Computed values

formula	space group	case	method	remark	electron affinity [eV]
RaCa2Sb2	P-3m1	(10-11) facet, 11.9 Å slab	HISS+SOC	-	1.8
ZrTiO4	C2/m	(001) surface, 7.2 Å film	DFT (r2SCAN)	-	3.1
iridium tetrafluoride (IrF4)	Fdd2	(100) facet, 9.4 Å slab	DFT (PBEsol)	-	7.0
BiSb2GaSe6	Cm	sheet, 1 layer	DFT (LDA)	doubtful	5.3
Rb2ZrBr6	Fm-3m	(111) facet, 18.4 Å slab	DFT (PBEsol)	-	3.6
BaRu2O8	C2/m	(110) facet, 9.4 Å slab	DFT (r2SCAN)	-	6.0
Cu2ZnO3	Pmmn	(100) surface, 7.8 Å film	vdW-DF3-opt2	-	4.9
YHSe2	-	neutral Se monovacancy (V_{Se}) (3-fold site) in a sheet, 32 atoms/cell	DFT (r2SCAN)	doubtful	4.1
barium zinc oxysulfide (BaZnOS)	P3m1	(11-20) facet, 8.0 Å slab	HSE12	-	1.4
CaTiN2	Pmmn	(100) facet, 3.6 Å slab	HISS	-	1.3
Bi5SbSe3Te6	-	neutral Se on the Te site (Se_{Te}) (site 4 of 6) in a sheet, 30 atoms/cell	DFT (PBEsol)	doubtful	4.8
Li2PtO3	C2/m	(010) surface, 9.0 Å film	hybrid DFT (HSE06)	-	5.3
FrRbMnF6	F-43m	(110) facet, 6.3 Å slab	hybrid DFT (HSE06)	-	3.3
Cu2CdSiS2Te2	Fmm2	(110) facet, 11.5 Å slab	DFT (r2SCAN)	-	4.1
K2SnBr4	C2/m	(100) facet, 12.4 Å slab	HSEsol	-	3.3
K2Na2HgAs2	R-3m	(0001) surface, 9.4 Å film	DFT (PBEsol)	-	1.4
HfSeTe	P-3m1	sheet, 1 layer	r2SCAN+D3(BJ)	-	4.7
BaRuPtO6	P312	(11-20) surface, 5.3 Å film	hybrid DFT (HSE06)	-	5.1
BiSb5SeTe8	Cm	free-standing 2D crystal, 1-layer-thick film	HSEsol	doubtful	4.3
LaScNiP2	P6_3mc	(10-10) facet, 3.5 Å slab	r2SCAN+rVV10	-	2.6
In2TeS4	I4/m	(100) surface, 10.9 Å film	DFT (r2SCAN)	-	4.6
Cu2ZrS3	-	Se substituting for S (next to 2 Cu and 2 Zr) in a sheet, 1 in 18	DFT (r2SCAN)	-	4.6
Hf3S5Te	P31m	free-standing 2D crystal, 4L	DFT (LDA)	doubtful	5.3
CaSe2O5	C2/c	(001) surface, 10.7 Å film	hybrid DFT (HSE06)	-	2.4
CdInPSe	R3m	(11-20) facet, 10.5 Å slab	DFT (LDA)	-	4.6
K4ZnSb2	R-3m	(10-10) surface, 8.6 Å film	DFT (PBEsol)	-	1.9
scandium niobate (ScNbO4)	C2/m	(100) facet, 12.3 Å slab	DFT (r2SCAN)	-	4.4
ordered Cd0.25Hg0.5Zn0.25S	P3m1	(11-20) facet, 8.1 Å slab	DFT (r2SCAN)	-	4.4
CdHg2Zn2Se5	Imm2	(010) surface, 8.3 Å film	DFT (LDA)	-	4.5
wolframite-type MgMoO4	P2/c	(001) surface, 7.3 Å film	HISS	-	4.2
ordered ZnSe0.2Te0.8	I-4m2	(100) facet, 8.5 Å slab	DFT (PBEsol)	-	3.6
CaAl2Te4	P4/nbm	(100) facet, 8.0 Å slab	hybrid DFT (HSE06)	-	3.5